Simulation summary

According to rev-vdW-DF2 on r2SCAN+rVV10 geometries, the reaction Si-CH3 + H2S → Si-SH + CH4 of one molecule with one Si-CH3 bond in porous OSG (SiCOH) network of composition Si27C18O45H54 with three Si atoms for every two methyl groups (at one 1.84 Å bond picked as typical, with the attacked Si bonded to O at 1.62, O at 1.62, O at 1.64 and C at 1.84 Å, and the leaving C to H at 1.09, H at 1.09, H at 1.09 and Si at 1.84 Å at angles of 111°, 111° and 111° to the bond) (remark: barely checked against measurements; the glass is a bond-switching model; probably about 0.2 eV too low, to judge by coupled cluster on molecules) has a barrier height ΔE‡ relative to the infinitely separated molecule and glass of 2.21 eV and an Ea (from the molecule's lowest state next to the bond) of 2.51 eV. At the rev-vdW-DF2 on r2SCAN+rVV10 geometries level, the reaction Si-O + HBr → Si-Br + H-O of one molecule with one Si-O bond in low-k organosilicate glass (SiCOH) with a 1:3 CH3:Si ratio (Si30C10O55H30 supercell) (one representative site, d(Si–O) = 1.61 Å, ∠Si–O–Si = 138°, attacked Si bound to 4 O, leaving O to 2 Si) (remark: barely checked against measurements; the glass is a bond-switching model; probably about 0.2 eV too low, to judge by coupled cluster on molecules) shows a barrier height ΔE‡ relative to the infinitely separated molecule and glass of 1.54 eV and an Ea (from the molecule's lowest state next to the bond) of 2.01 eV.